At the ωB97M-V/SMD//B3LYP-D4 with no outer waters and a literature proton hydration energy level, the acid ionization [Ag(CH2N5)(H2O)](aq) ⇌ H⁺(aq) + [Ag(CH2N5)(OH)]⁻(aq) (ligand, in any protonation state: 5-aminotetrazolate) (remark: this method missed its lab check; the method's mean absolute error on like measurements is 4.1 log units) shows a pKa at 25 °C of 9.9 and a standard Gibbs energy of reaction at 25 °C of 56.4 kJ/mol.
At the r²SCAN+rVV10//rev-vdW-DF2 level, Ru(C6H6)(chd) adsorbed on Ru(10-15) precovered with 5.9 NH per nm² (1.69 nm² cell, chd: 1,3-cyclohexadiene) (remark: the same calculation in rev-vdW-DF2 missed its lab check on clean surfaces; the layer rearranges into a higher form than its reference, and a lower one may exist; an adsorbate's ring lies on the surface, and has nearly left its metal; an adsorbed state may be short-lived; the search may have missed a lower arrangement of the layer) shows a change in adsorption energy from the clean surface (positive if weaker) of 2.25 eV.
According to optB88-vdW//rev-vdW-DF2, Al(CH3)3 on Al-terminated Al3Ti(110) with a preadsorbed CH3 density of 8.6 × 10¹⁴ cm⁻² (supercell area of 1.4 nm²) (remark: the same calculation in rev-vdW-DF2 missed its lab check on clean surfaces; the surface itself rearranges; the layer rearranges into a lower form than its reference; an adsorbed state may be short-lived; it may split as it lands; the layer has a lower arrangement that the search missed; the layer is metastable) has an adsorption energy (negative if bound) of -0.60 eV.
At the DFT-HSE06 level, N on O's site next to Ta on Zr's site in monoclinic ZrO2 (P21/c) (charge +1, spin 1/2, on the O site with 3 Zr at a mean 2.09 Å, about C1 symmetry, nucleus: N with 1 Ta at 2.03 Å and 2 Zr at 2.18 to 2.25 Å, part of the defect and with the most spin) (remark: this charge is never the stable one) shows a principal ¹⁴N hyperfine value (smallest in size) of -17.1 MHz, a principal ¹⁴N hyperfine value (middle in size) of -18.0 MHz, a principal ¹⁴N hyperfine value (largest in size) of 91.3 MHz and a core-polarization part of the isotropic ¹⁴N hyperfine coupling of -37.1 MHz.
At the DFT-HSE06 level, the Na-B pair (Na_i–B_Si) in α-quartz silicon(IV) oxide (P3221) (charge +1, spin 1/2, about C1 symmetry, nucleus: O with 1 Si at 1.67 Å and 1 Na at 2.26 Å, with the most spin) (remark: not fully relaxed) shows an isotropic ¹⁷O hyperfine coupling a of -43.0 MHz, an axial ¹⁷O hyperfine coupling b (A∥ = a + 2b) of -133 MHz, a quadrupole coupling eQVzz/h of ¹⁷O of -15.4 MHz, a field-gradient asymmetry η of 0.48, a net spin on the atom (in its Voronoi cell) of 0.907 electrons and a net s spin on the atom (in its PAW sphere) of 0.012 electrons.
According to r²SCAN-D4//ωB97X-D3(BJ), the reactant complex of the gas-phase ligand exchange Ir(Me-amd)(CO)2 + AlH3 → IrH(CO)2 + AlH2(Me-amd) (singlet; Me-amd: N,N'-dimethylacetamidinate) (remark: not checked against measurements) has an enthalpy at 298 K relative to the separated reactants of -104.9 kJ/mol.
According to HSE06 on r²SCAN+rVV10 geometries, (Li, Ga) co-doped layered hexagonal ZnO with 16.7% Li and 16.7% Ga on the cation sites, layers held flat (stress-free, Zn32Li8Ga8O48 SQS supercell, one configuration) (remark: this method missed its lab check) has a calculated band gap (counting any defect levels) of 2.2 eV.
According to RPBE, Cu diffusion along the Σ5 (210)[001] symmetric tilt grain boundary in fcc Ir (remark: the same calculation in r2SCAN missed its lab check) has a segregation energy from its most stable site in bulk Ir (negative if bound) of -0.18 eV.